Calculated properties

Compound  Symmetry  System  Method  Remark  Result
copper cadmium tin telluride Cu2CdSnTe4  #39  -  PET-MAD-S 1.6 (machine-learned potential)  -  atomic volume 30.5 Å3/atom
Ti2TaNbCo4Al4  #8  -1.5% (001) biaxial strain  PBEsol  -  atomic volume 13.4 Å3/atom
cesium plutonyl chloride (Cs2PuO2Cl4)  #12  -  TASK  -  computed Eg 0.40 eV
Mg2SSe  #122  -  vdW-DF2  -  atomic volume 25.5 Å3/atom
strontium manganese iridium arsenide SrMnIrAs2  #22  uniaxial strain ε = +0.8% along [001]  PBEsol  -  largest Ir–ligand distance in the first coordination shell 2.439 Å; average lateral strain -0.254 %
magnesium lead tin telluride MgPbSnTe3  #156  uniaxial strain ε = +1.5% along [0001]  HSE06  -  average lateral strain -0.469 %
intermetallic Hf2V3Fe  #166  -  r²SCAN  -  computed Eg 0.00 eV
Sc4GaN5  I-4m2  on the lattice of In4GaN5  HSE06  -  computed Eg 3.35 eV
intermetallic FePt6Ag  #139  -  EAM (force field)  -  VRH shear modulus G 76.33 GPa; modulus of elasticity (Hill average) 209.6 GPa; highest Γ-point phonon frequency of the simulation cell 207.0 cm⁻¹; νH 0.373; longitudinal acoustic velocity (polycrystalline average) 4.439 km s⁻¹; transverse elastic wave velocity in the polycrystal 1.998 km s⁻¹
thiourea (CH4N2S)  #62  -  HSE06+D3  doubtful  harmonic mean of the directional hole effective masses 1.316 m_0
C4H12Br6O4Ta2  #2  -  HSE06+D3(BJ)  without LO-TO splitting  highest phonon wavenumber at q = 0 (without LO–TO splitting) 3197 cm⁻¹
Zr2TiS4Se2  #156  ε = +3% along [11-20], all other strain components zero  r2SCAN+D3(BJ)  -  elastic strain energy 7.723 meV atom⁻¹; uniaxial stress σ (positive in tension) 3.723 GPa